Simulation summary

With optB88-vdW, we obtain for LaSc (P4/mmm) (-2% biaxial strain in the (001) plane) a volume of 30.2 Å³ per atom.

Calculations on GdScO3 (Pnma) with GGA-PBE yield a longest distance from Sc to its first shell of neighbours of 2.141 Å.

Calculations on orthorhombic V<sub>3</sub>WO<sub>8</sub> (#47) (+6.75% shear strain between [010] and [001]) with GGA-PBE yield a density of states within about 0.4 eV of the Fermi level of 0.514 states/eV per atom, a spin polarisation near the Fermi level of 72.15 %, a largest spin moment on one atom of 1.562 μB, an energy relative to the unstrained cell of 7.628 meV/atom and a shear stress of 3.526 GPa.

With GW (G0W0 from PBE), we obtain for half-Heusler lithium zinc phosphide a theoretical band gap of 1.78 eV. In experiments on it, the band gap is 2.04 eV (direct).

Calculations on cubic BiAg<sub>3</sub> (#221) with SevenNet-l3i5 (machine-learned potential) yield a longitudinal speed of sound in a polycrystal of 2.691 km/s, a transverse speed of sound in a polycrystal of 0.931 km/s and an elastic Debye temperature of 113.9 K.

With GGA-PBEsol, we obtain for tetragonal Pb<sub>4</sub>CsAs<sub>3</sub> (#123) a density of states within about 0.2 eV of the Fermi level of 0.285 states/eV per atom.

With r²SCAN, we obtain for a two-dimensional crystal of carbon (C) (+1.5% uniaxial strain in its plane, at right angles to a shortest lattice vector) (remark: doubtful: the gap is so narrow that the bands may be crossed or inverted) a theoretical smallest direct gap of 0.019 eV.

Calculations on rhombohedral NbTaLi<sub>2</sub>O<sub>6</sub> (#148) with GGA-PBE (remark: doubtful: it includes the strain energy of another functional's geometry) yield a formation energy of -2.65 eV per atom.